compound	space group	case	functional	longitudinal modulus used as AMSET input [GPa]
Ba4In2Te2Se5	#44	temperature: 600, bands: hse06, carriers: electrons, doping: 19	strained cells' stresses (r2SCAN)	38
CuBeGaSe3	#8	-	strained cells' stresses (r2SCAN+rVV10)	126
Na2MgSiO4	#7	-	strained cells' stresses (r2SCAN)	130
Ac3InS6	Cmc21	-	strained cells' stresses (r2SCAN+rVV10)	86
CaCd2Te3	Cc	-	strained cells' stresses (r2SCAN+rVV10)	46
CuMg2InSe4	I-42m	temperature: 600, bands: hse06, carriers: holes, doping: 19	strained cells' stresses (r2SCAN+rVV10)	82
CuBS2	I-42d	temperature: 600, carriers: holes, doping: 19	r2SCAN	216
Mg2ZnS3	Cmc21	temperature: 600, bands: hse06, carriers: holes, doping: 19	strained cells' stresses (r2SCAN+rVV10)	98
aluminium monosulfide	#194	temperature: 300, carriers: holes, doping: 19	strained cells' stresses (r2SCAN+rVV10)	63
ZnSnSbP	#9	-	strained cells' stresses (r2SCAN+rVV10)	107
sapphire (aluminum(III) oxide)	-	-	strained cells' stresses (r2SCAN)	476
ordered Cd0.75Zn0.25Se	#215	-	strained cells' stresses (r2SCAN+rVV10)	80
Ga4GeAs2Se	#121	-	strained cells' stresses (r2SCAN+rVV10)	124
ZnBeTe2	#122	temperature: 900, bands: hse06, carriers: electrons, doping: 19	strained cells' stresses (r2SCAN+rVV10)	100
ordered MgSe0.8S0.2	#71	-	strained cells' stresses (r2SCAN)	133
chalcopyrite copper aluminium disulphide	-	-	strained cells' stresses (r2SCAN+rVV10)	142
Tl2Cu2HfS4	C2/m	-	strained cells' stresses (r2SCAN)	80
Cs2SnSe3	C2/m	-	strained cells' stresses (r2SCAN+rVV10)	21
chalcopyrite copper gallium ditelluride	#122	-	strained cells' stresses (r2SCAN+rVV10)	96
CdInSbTe	Pmn21	temperature: 600, bands: hse06, carriers: electrons, doping: 19	strained cells' stresses (r2SCAN+rVV10)	66
CaPdP2O7	Imma	-	strained cells' stresses (r2SCAN)	133
CuGa3P2Se2	#115	temperature: 600, carriers: holes, doping: 19	r2SCAN	137
Ga2TeS2	#109	-	strained cells' stresses (r2SCAN+rVV10)	64
hafnium tungstate	#198	-	strained cells' stresses (r2SCAN)	148
Ag2CdSiTe4	I-4	temperature: 600, bands: hse06, carriers: holes, doping: 19	strained cells' stresses (r2SCAN+rVV10)	66
ordered Ga0.2Al0.8Sb	#82	temperature: 900, bands: hse06, carriers: holes, doping: 19	strained cells' stresses (r2SCAN+rVV10)	101
Mg8ZnN6	#193	-	strained cells' stresses (r2SCAN)	226
lead orthoarsenate	#15	-	strained cells' stresses (r2SCAN)	58
NaAgGa2O4	#82	-	strained cells' stresses (r2SCAN)	136
chalcopyrite MgSiAs2	I-42d	temperature: 600, carriers: electrons, doping: 19	strained cells' stresses (r2SCAN+rVV10)	109
PS2	#4	-	strained cells' stresses (r2SCAN+rVV10)	27
Mg6Se5S	#12	-	strained cells' stresses (r2SCAN)	132